Simulation summary

Crystal, Symmetry, Case, Method, Remark, ⁹³Nb isotropic hyperfine coupling constant [MHz]
monoclinic ZrO2, P21/c, "complex of a vacant O site and a Nb atom occupying a Zr lattice site, charge -1, spin 1, on the O site with 4 Zr at a mean 2.21 Å, about C1 symmetry, nucleus: Nb with 6 O at 2.12 to 2.27 Å, part of the defect and with the most spin", HSE, "transition-metal guests' couplings missed their lab check; much of the isotropic part may be the PAW potential's error; the PAW potential put a test molecule's isotropic part far off; the orbital term is left out, and may be large", -179